First-principles data

r2SCAN predicts that a Zn atom (bonded to 4 O; 3.30 Å from the defect) at an O vacancy (charge +2; the missing O was bonded to 1 In and 3 Zn; nearest metals Zn at 2.2 Å, Zn at 2.6 Å, In at 2.7 Å, Zn at 2.7 Å and Zn at 3.3 Å) in non-crystalline In–Ga–Zn oxide with [In]:[Ga]:[Zn] = 3:1:1 (remark: such values missed their lab check; a learned potential made the glass) has a nuclear quadrupole coupling constant C_Q of ⁶⁷Zn of -16.1 MHz and an EFG asymmetry parameter η of 0.13.
HISS predicts that a Si dangling bond (backed by two N and one O) with added OH near the interface of Si4O5N2 on Si(001) (1.9 angstroms inside the Si4O5N2 (amorphous) from interface 1) (remark: one site in one model; the site was built around H, so may be tight; a lower structure may be missing; not checked against measurements) has a passivation reaction energy (negative if exothermic) exchanging atoms with O2 molecules and H2 molecules (Fermi level at mid-gap of Si) of -4.92 eV and an energy of passivation by H2O with elimination of 1/2 H2 (E_F midway between the Si VBM and CBM, negative if exothermic) of -2.16 eV.
ωB97X-D3(BJ) predicts that gaseous MoO2(OSiBr(OSiH3)2)Br has a dipole moment of 2.09 D.
B2GP-PLYP-D3(BJ)//ωB97X-D3(BJ) predicts that gaseous BCl2(NEt2) (name: dichloro(diethylamino)borane) (remark: not checked against measurements; the ion is at best metastable; a dipole-bound anion wouldn't show in this basis) has an adiabatic electron affinity of -0.75 eV.
r2SCAN gives an O atom (bonded to 2 Ga and 1 Zn at 1.84 to 1.95 Å) in non-crystalline In–Ga–Zn oxide with [In]:[Ga]:[Zn] = 2:2:1 (quenched, defect-free, sample ID 7) (remark: such values missed their lab check; a learned potential made the glass) a NQCC C_Q for ¹⁷O of 5.99 MHz and an EFG asymmetry parameter η of 0.43.
r2SCAN+rVV10 predicts that Mo_3 cluster adsorbed on Ag(111) (best structure from the search, no reaction with the substrate) (remark: this method missed its lab check) has a cluster binding energy per atom vs. separated adatoms on the surface (positive = bound) of 1.29 eV, a reaction energy for cluster(N) → cluster(N−1) + isolated adatom, all adsorbed of 1.73 eV, an energy per metal atom referenced to the bulk phase of the metal of 2.76 eV and a per-atom atomisation energy of the adsorbed cluster into gas-phase atoms, leaving the clean slab of 3.23 eV.
optB88-vdW//rev-vdW-DF2 gives Al(C2H5)2Cl(ads) → Al(C2H5)2(ads) + Cl(ads) on CoAl(110) with mixed Al/Co termination (remark: the same calculation in rev-vdW-DF2 missed its lab check) a forward barrier E_a,fwd, referenced to the adsorbed reactant of 0.02 eV and a TS energy vs. gas-phase reactant of -1.74 eV.
r2SCAN gives absorbed moisture (a single H2O, molecular or as two -OH groups) in amorphous indium-gallium-zinc oxide with a metal atom ratio of 1:3:2 (averaged over sites neighbouring voids) (remark: a learned potential made the glass; not checked against measurements, and a related check on crystals missed) an E(2 OH) − E(intact molecule) of -0.53 eV.